DFT results

Within G0W0 from r²SCAN, P4S5 (P21) (start: r²SCAN) is found to have a minimum over k of E$_{c}$(k) − E$_{v}$(k) in r2SCAN-based G0W0 of 3.83 eV and an offset of the smallest direct gap above the band gap in G0W0 starting from r2SCAN of 0.04 eV.
Li$_{7}$Nb$_{12}$O$_{24}$ (P$\bar{1}$, triclinic) was studied in DFT-r2SCAN, where its volume equals 10.9 Å³/atom.
Within DFT-r2SCAN, Rh$_{4}$SiAs$_{3}$ (Pm, monoclinic) is found to have a bulk elastic modulus of 181 GPa.
Within DFT-r2SCAN, Ta$_{6}$Nb$_{3}$Te$_{2}$S$_{3}$ (P2$_{1}$/m, monoclinic) is found to have a volume of 19.1 Å³/atom.
MnGa$_{2}$Se$_{4}$ (I$\bar{4}$, tetragonal) (gap: G0W0, wavelength: 589, thickness: 500) was studied in r²SCAN with independent particles and G0W0's gap, where its α at λ = 589 nm equals 0.00 per μm, its theoretical maximum solar cell efficiency for a film 500 nm thick equals 3.5 %, its high-frequency dielectric constant ε$_{∞}$ in the independent-particle approximation equals 6.02 and its Abbe number equals 12.3.
Within DFT-r2SCAN, BaGeTeO$_{6}$ (P$\bar{6}$c2, hexagonal) is found to have a volume of 14.7 Å³/atom.
the (100) TiSiO$_{4}$ surface (F$\bar{4}$3m, cubic) was studied in r²SCAN+rVV10 (remark: from the mean of two faces 0.4 eV apart), where its semi-local DFT electron affinity (EA) equals 3.36 eV and its semilocal ionization energy equals 7.95 eV.
Within DFT-r2SCAN, the (001) BiCuPtS$_{3}$ surface (P2$_{1}$2$_{1}$2$_{1}$, orthorhombic) is found to have an IP of 5.13 eV.
La2SbH3 (C2/m) was studied in HSEsol, where its magnetization M equals 0.00 μB/atom.
Within DFT-r2SCAN, the He$_\text{i}$ defect in V$_{2}$C (Pbcn, orthorhombic) is found to have a He–host binding energy for a single guest atom of -3.45 eV, a volume change on inserting one He atom of 3.3 Å³ and a net spin moment change of the simulation cell after inserting one helium atom of 0.00 μ_B.
BaSrO2 (R-3m) was studied in r²SCAN0, where its magnetization M equals 0.00 μB/atom.
Within r²SCAN+rVV10, Cu$_{2}$ZnIn$_{2}$S$_{5}$ (C222$_{1}$, orthorhombic) is found to have a ρ of 4.70 g/cc, an E$_{compound}$ − E$_{competing}$ phases of 3 meV atom⁻¹ and a cohesive energy of 3.75 eV per atom.